Simulation summary

PBE gives the (11-20) surface plane of ordered Ta0.5Nb0.5C [P-6m2] (9.1-Å-thick slab) a work function φ of 3.50 eV.
r2SCAN+rVV10 gives the (11-20) surface plane of MoTiC [P3m1] (6.0-Å-thick slab) a work function φ of 3.59 eV.
PBEsol gives a P substitutional on Se (P_Se) in a sheet of zirconium diselenide (ZrSe2) (with 4.17% phosphorus) a work function φ of 6.03 eV.
PBE predicts that the (100) surface plane of MgLi4 [C2/m] (20.5-Å-thick slab) has a work function φ of 3.07 eV.
PBE gives the (100) surface of TiCoSi [Pnma] (9.2 Å film) a work function φ of 4.80 eV.
PBE gives the (10-10) surface plane of Zr2CO [R-3m] (5.7-Å-thick slab) a work function φ of 3.81 eV.
PBEsol gives the (010) surface plane of NiPtZr2 [Amm2] (8.4-Å-thick slab) a work function φ of 3.71 eV.
PBEsol gives a (001) slab of Au2Nb3 (thickness: approx. 8 Å) a work function φ of 4.85 eV.
PBEsol gives the (001) surface plane of rock-salt lanthanum monosulfide [Fm-3m] (17.4-Å-thick slab) a work function φ of 2.22 eV. As measured, LaS (phase not stated) has a work function of 3.73 eV (1500 K, thermionic emission).
PBEsol gives a (010) film of Cu2Al3 (about 9 Å thick ({331} on the underlying cubic axes), with In for the outermost Al) a work function φ of 4.04 eV.
PBE predicts that the (100) surface plane of TiZrGeSi3 [C2] (8.7-Å-thick slab) has a work function φ of 3.75 eV.
PBE gives the (0001) surface of Mo3InTe3 [P63/m] (11.5 Å film) a work function φ of 4.56 eV.